DFT results

compound, symmetry, system, method, result
HgCd2S2Se, "P3m1, #156", "+1.6% (0001) biaxial strain, out-of-plane dimension fixed", DFT-PBE, "energy relative to the unstrained cell 4.223 meV/atom; mean in-plane stress, positive in tension 1.680 GPa"
Hf2InLiO6, "R3, #146", uniaxially strained by -1% along [0001], WC, "energy relative to the unstrained cell 0.575 meV/atom; uniaxial stress, positive in tension -1.506 GPa"
NbHfO4, "I4_1/amd, #141", "(100) biaxial strain, ε = +1.5%", PET-OMAD-S (machine-learned potential), "energy relative to the unstrained cell 8.299 meV/atom; mean in-plane stress, positive in tension 8.437 GPa"
gamma-TeO2, -, "(001) biaxial strain, ε = -0.75%", MACE-MPA-0 (machine-learned potential), "energy relative to the unstrained cell 0.292 meV/atom; mean in-plane stress, positive in tension -0.371 GPa"